Q: What does ωB97M-V//ωB97X-D3(BJ) give for the gas-phase dissociation Ag(dmae)⁺ → Ag + dmae⁺ (rearranged) (dmae: 2-dimethylaminoethoxo) (remark: not checked against measurements)?
A: The energy change on dissociation at 0 K is -0.03 eV.

Q: What does r2SCAN give for F trapped at a vacancy of N in cubic HfN (space group Fm3̄m, No. 225) (F next to 6 Hf, including the vacancy's formation, F taken from HF with release of H2, removed N referred to the pure element) (remark: not checked against measurements)?
A: The energy of solution ΔE_sol (ZPE not included) is 4.09 eV and the ZPE-corrected solution energy is 4.00 eV.

Q: What does r²SCAN+rVV10 give for AlN in the NaCl (B1) structure containing 16.7% calcium and 16.7% hafnium on the metal sites (stress-free, one quasi-random Al32Ca8Hf8N48 cell) (remark: this method missed its lab check)?
A: The energy relative to the wurtzite phase is 216.4 meV per formula unit.

Task: estimate the harmonic transition-state theory on RPBE//rev-vdW-DF2 result for SiCl(CH₃)₂(a) → Si(CH₃)₂(a) + Cl(a) on the Ir(111) facet.
Answer: log₁₀ of the forward rate constant kf (s⁻¹) at 200 °C 7.3, log₁₀ of the forward rate constant kf (s⁻¹) at 300 °C 8.2, log₁₀ of the forward rate constant kf (s⁻¹) at 400 °C 8.9 and common logarithm of the rate constant of the back reaction in s⁻¹ per site, at 300 °C and unit coverages 7.7

Q: What does PBEsol give for trigonal Pt₂Al₃ (space group P3̄m1, No. 164) (remark: not checked against measurements)?
A: The Schottky defect formation energy per formula unit, non-interacting defects is 8.52 eV, the antisite pair formation energy (non-interacting defects) is 4.24 eV, the Pt Frenkel pair formation energy for well-separated defects is 2.73 eV and the Al Frenkel pair formation energy for well-separated defects is 3.04 eV.

Q: What does a mean-field microkinetic model on optB88-vdW//rev-vdW-DF2 (worse than guessing on published processes) give for thermal Ru ALD (precursor: Ru(acac)2(CO)₂, reactant: Al(CH₃)₃, substrate: Ru(0001)) (doses: 10 Pa for 2 s then 100 Pa for 10 s, with 5 s purges, acac: acetylacetonate) (remark: this model missed its lab check; the model has no sink for the precursor's carbon, so any that stays limits growth; no growth of Ru, with solid C favoured; that may be false, as this functional puts deposition too far uphill; the co-reactant alone keeps depositing its own metal)?
A: The net Ru atom uptake per ALD cycle at 300 °C is 0.00 atoms/nm².

Q: What does r²SCAN ΔSCF on r²SCAN+rVV10 geometries give for a Hf atom (in C12H30HfN3; bonded to 3 N and C, and to 2 O of the surface) of the adsorbed product of the step O-H* + Hf(NEt2)4 → O-Hf(NEt2)3* + HNEt2 on (1̄11)-oriented monoclinic HfO₂ after surface hydroxylation (2.3 × 10¹⁴ terminal and 2.3 × 10¹⁴ bridging OH groups/cm²) (coverage 0.76 per nm²) (remark: its lab check passed, but had no case like this; its calibration, in a metal, may not carry over; the product may have lower forms; less sure for a transition metal in a compound)?
A: The Hf 4f7/2 XPS peak position on a binding-energy scale zeroed at the adsorbate-free surface's vacuum level and calibrated with one measured line is 20.66 eV.

Task: estimate the HSE06 result for interstitial H next to interstitial O in HfZrO4 (space group Pc) (polar orthorhombic phase, Hf and Zr in alternate (001) planes, charge 0, spin 1/2, about C1 symmetry, nucleus: Hf with 8 O at 2.10 to 2.64 Å, 2.13 Å from the atom with the most spin) (remark: this charge is never the stable one).
Answer: spin density integrated over the atom's Voronoi cell -0.002 electrons and integrated d spin density inside the atomic PAW sphere -0.002 electrons

Q: What does binary-encounter-Bethe (BEB) theory on Hartree-Fock orbitals with an ωB97M-V threshold give for gaseous InH2(hmds) (name: (bis(trimethylsilyl)amido)dihydridoindium) (remark: not checked against measurements)?
A: The total electron impact ionisation cross-section at 70 eV is 29.8 Å², the total electron impact ionisation cross-section at 100 eV is 28.9 Å², the total electron impact ionisation cross-section at 200 eV is 22.8 Å², the total electron impact ionisation cross-section at 500 eV is 13.4 Å² and the total electron impact ionisation cross-section at 1000 eV is 8.11 Å².

Task: estimate the CCSD(T)//ωB97X-D3(BJ) result for gaseous Ni(OMe) (name: methoxonickel) (remark: not checked against measurements; spin-contaminated).
Answer: ionisation energy (vertical) 7.99 eV, adiabatic ionization energy 7.83 eV and vertical electron affinity 1.14 eV

Task: estimate the ωB97M-V//ωB97X-D3(BJ) result for gaseous Si(GeH3)Cl3 (name: trichloro(germyl)silane).
Answer: energy of the relaxed cation relative to the cation at the neutral geometry -0.87 eV

Q: What does HSE06+D3(BJ)//r²SCAN+rVV10 give for a single rhodium adatom on the germanium (100)-(2×1) surface with one hydrogen atom bonded to every dimer atom (including any reaction with the surface) (remark: the same calculation in r2SCAN+rVV10 missed its lab check; it reacts with the surface, and a lower structure may well be missing)?
A: The Eb = E_slab + E_atom − E_slab+atom is 3.45 eV.

Q: What does r²SCAN+SOC + Boltzmann transport with a constant relaxation time give for TiNiSi-type YPdAl (r2SCAN structure, axes b < a < c) (remark: the same calculation in r2SCAN missed its lab check on Hall coefficients for a constant mean free path; a component's sign depends on the scattering that is assumed)?
A: The ordinary Hall coefficient for B ∥ a and ωcτ ≪ 1 at 295 K (RH < 0 for electrons) is 0.941 ×10⁻¹⁰ m³/C, the ordinary Hall coefficient for B ∥ b and ωcτ ≪ 1 at 295 K (RH < 0 for electrons) is -8.51 ×10⁻¹⁰ m³/C, the low-field ordinary Hall coefficient RH at 295 K for B ∥ c is 4.44 ×10⁻¹⁰ m³/C and the orientationally averaged weak-field ordinary Hall coefficient at 295 K is -1.04 ×10⁻¹⁰ m³/C.

Q: What does r²SCAN-D4//ωB97X-D3(BJ) give for the gas-phase dissociative ionization e⁻ + BMe3(NH3) → BMe2(NH3) + CH3⁺ + 2 e⁻ (remark: not checked against measurements)?
A: The thermodynamic threshold energy at 0 K is 13.90 eV.

Q: What does r²SCAN+rVV10 give for Ta(NtBu)(NMe2)3 adsorbed on hydroxylated α-Al2O3(0001), with 15.3 bridging OH per nm² (coverage 0.73 per nm², intact)?
A: The Bader charge on the adsorbate (net, positive for electron loss) is 0.04 e and the vacuum level shift ΔE_vac due to adsorption is 0.20 eV.

Q: What does HSE06 give for an O vacancy near the interface of HfO₂/SiO₂ on the Si(001) substrate (2.6 Å into the amorphous SiO2 from interface 4, the lower (001) face of Si against SiO2, at a site bonded to 2 Si) (remark: one site in one model)?
A: The net spin polarization N↑ − N↓ in charge state +1 is 1 Bohr magnetons, the R_min(Si-Si) across the vacancy (charge +1) is 4.92 Å and the largest Hirshfeld atomic magnetic moment, on Si, in charge state +1 is 0.65 Bohr magnetons.

Task: estimate the rev-vdW-DF2 on r²SCAN+rVV10 geometries result for single Ga atom on freestanding h-BN monolayer with a 21.8° tilt grain boundary of pentagon-heptagon (5-7) pairs containing B-B bonds (remark: not checked against measurements).
Answer: penetration barrier from above, relative to the landing site 4.77 eV and activation energy for passing through the sheet from below, starting from the landing site 4.51 eV

Task: estimate the PBEsol on HSE06 geometries result for Cu on Ga's site in wurtzite GaN (space group P63mc) (charge 0, spin 1, about Cs symmetry, nucleus: Ga with 4 N at 1.94 to 1.96 Å, 3.18 Å from the atom with the most spin) (remark: the isotropic part lacks core polarization).
Answer: Fermi contact term for ⁶⁹Ga -12.8 MHz and ⁶⁹Ga anisotropic hyperfine parameter b (A∥ = a + 2b) 1.83 MHz

Q: What does rev-vdW-DF2 give for substitutional Cl on the Ni site 3.8 Å below the Ni-terminated δ-Ni₂Si(100) surface (axes b < a < c, Cl relaxes off the site)?
A: The vertical position of Cl above the clean surface's outermost atoms is -2.24 Å, the displacement Δr of Cl from its nominal lattice site is 1.54 Å, the d_min(Cl–Ni) is 2.19 Å, the d_min(Cl–Si) is 2.60 Å, the partial charge on Cl from Bader analysis is -0.61 e and the Δr_max (host atoms) is 0.96 Å.

Task: estimate the PBE0-D3(BJ)//ωB97X-D3(BJ) result for the dissociation of gaseous CoF(CO)₃ into CoF(CO)₂ and CO (remark: not checked against measurements; a ground state's spin is unsure).
Answer: bond dissociation energy at 0 K 0.94 eV

Task: estimate the PBEsol result for an isolated Ru adatom on graphene (remark: the same calculation in r2SCAN+rVV10 missed its lab check on metal adatoms).
Answer: adsorption energy referenced to the isolated gas-phase atom (negative if bound) -2.331 eV

Task: estimate the transition-state theory on optB88-vdW//r²SCAN+rVV10 result for the reaction O-H* + MoO2Cl2 → O-MoO2Cl* + HCl at a full inhibitor layer of (dimethylamino)trimethylsilane (bound by SiMe3(NMe2) + H* → SiC3H9* + C2H7N; 3.0 per nm²), less one molecule per cell, on m-ZrO₂(1̄11) hydroxylated with 4.5 bridging OH nm⁻² (1.33 nm² cell, gas at 10 Pa) (remark: not checked against measurements; from a constrained structure, not a true saddle; the products lie above the transition state; with estimated vibrations).
Answer: log10 of the rate constant from the adsorbed state in s⁻¹ at 400 °C 12.4 and log10 of the reactive uptake coefficient at 400 °C 0.0

Task: estimate the r2SCAN result for a non-defective In–O bond near the a-Al₂O₃/In₂O₃(001) (bixbyite) interface (0.6 Å into the bixbyite In2O3 from interface 2, total charge 0, reaction: In-O + H2 → In-H + H-O) (remark: one path at one site in one model; the end is hardly a minimum; not checked against measurements).
Answer: formation energy of the final state from the neutral site and gas-phase H₂ 1.90 eV

Task: estimate the harmonic transition-state theory on rev-vdW-DF2 result for the reaction SiHCl3* → SiHCl2* + Cl* on Si-terminated tetragonal WSi2(112) (remark: this method missed its lab check on barriers).
Answer: log₁₀ of the forward rate constant kf (s⁻¹) at 200 °C 6.5, log₁₀ of the forward rate constant kf (s⁻¹) at 300 °C 7.4, log₁₀ of the forward rate constant kf (s⁻¹) at 400 °C 8.1, common logarithm of the rate constant of the back reaction in s⁻¹ per site, at 300 °C and unit coverages -4.4 and log10 of the fraction of gas-phase collisions with the surface that lead to reaction at 300 °C -5.4